Calculated properties

AgPdH3 (space group P6_3/mmc) (on the lattice of KPdH3) was studied in DFT (PBEsol), where its density of states within about 0.2 eV of the Fermi level equals 0.115 states/eV per atom.